[r2SCAN+DMFT at 300 K with a fixed double counting, paramagnetic] Fe5PbY12 (space group #71), double counting: fixed, bands: r2scan, kelvin: 300: paramagnet's gap by DMFT = 0.0 eV, paramagnet's largest lasting local moment along one axis by DMFT = 0.61 μB, largest instantaneous local moment along one axis by DMFT = 1.88 μB
[DFT-r2SCAN] AlCMoY (space group #57): net moment = 0.0 μB per atom
[DFT-r2SCAN] B24CSi (space group #118): bulk modulus = 210 GPa
[DFT-r2SCAN] CoPdScSn (space group #129), (0 0 1) facet: surface energy = 1.4 J/m²